DFT results

| crystal | symmetry | theory | result | experiment |
|---|---|---|---|---|
| Ag2 P2 S6 Zn1 | C2/c, #15 | HSE06+D3 | calculated direct gap Eg^dir 3.06 eV; calculated fundamental gap including spin–orbit effects 3.06 eV; ρ_calc 4.12 g/cc; E_hull (compound itself excluded from the hull) -5 meV per atom | - |
| CuCdGaTe3 | Cm | HSE | calculated direct gap Eg^dir 0.87 eV; calculated fundamental gap including spin–orbit effects 0.69 eV; ρ_calc 5.78 g/cc; E_hull (compound itself excluded from the hull) 22 meV per atom | - |
| zinc-blende cadmium monosulfide | F-43m, #216 | r²SCAN+rVV10 | calculated direct gap Eg^dir 1.51 eV | band gap = 2.42 eV (sphalerite, 298 K) |
| copper diphosphide | P21/c, #14 | HSE | calculated direct gap Eg^dir 1.55 eV | - |
| Be1 Cu2 Ge1 Te4 | I-42m, #121 | HSE | calculated direct gap Eg^dir 0.42 eV; calculated fundamental gap including spin–orbit effects 0.00 eV; ρ_calc 5.80 g/cc; E_hull (compound itself excluded from the hull) 28 meV per atom | - |
| Cd1 S1 Te4 Zn4 | I-4, #82 | HSE | calculated direct gap Eg^dir 2.10 eV; calculated fundamental gap including spin–orbit effects 1.84 eV | - |
| K2 P3 | Fmmm, #69 | HSE | calculated direct gap Eg^dir 1.27 eV | - |
| Mo2 Se1 Te3 | P3m1, #156 | r²SCAN+rVV10 | calculated direct gap Eg^dir 0.85 eV; calculated fundamental gap including spin–orbit effects 0.65 eV | - |